First-principles data

r²SCAN run on C4Nb4Ti (I4/m) (remark: the magnetic order is undecided) finished: maximum local moment m_max = 0.17 Bohr magnetons, magnetic polarization J = 0.04 T, spin polarization ratio at the Fermi energy (absolute value) = 2 %, lowest energy among non-FM spin configurations, referenced to FM = -2 meV per magnetic atom